crystal	space group	theory	calculated bandgap energy [eV]
NaIOF2	Cmcm	DD-r2SCANH with spin-orbit coupling	5.0